Computed values

Within r²SCAN+rVV10, the reaction ZrCp(NMe2)3 → Zr(C5H5)(NMe2)2* + NMe2* (dissociative adsorption) on bare Ge(100) with asymmetric dimers in a p(2×2) arrangement (in-plane supercell area 1.28 nm²) is found to have a ZPE correction to the reaction energy, separated reactants → product of 0.03 eV.
Within r²SCAN+rVV10, the reaction O-H* + Co(MeCp)2 → O-Co(MeCp)* + MeCpH (first ligand exchange) on α-cristobalite SiO$_2$(101) surface with a single-silanol density of 4.9 nm⁻² (in-plane supercell area 1.63 nm²) (remark: its electronic state is in doubt) is found to have a ΔZPE of reaction (separated reactants → separated products) of -0.04 eV.
The reaction N2H4(g) → NH2* + NH2* (dissociative adsorption; NH2 goes to the Al atom and NH2 to the N atom) at two bonded surface atoms (bare Al and bare N) on clean AlN(10-10) (1.23 nm² cell) was studied in r²SCAN+rVV10 (remark: one fragment hasn't reached its own site; other bonds change too), where its ZPE correction to the reaction energy, separated reactants → product equals 0.05 eV.
Within r²SCAN+rVV10, the reaction AlCl3(g) → AlCl2* + Cl* (dissociative adsorption) at the two atoms of one dimer (bare Si and bare Si) on 3C-SiC(001)-2x1, H-covered except at the site (in-plane supercell area 1.52 nm²) is found to have a ZPE correction to the reaction energy, separated reactants → product of 0.06 eV.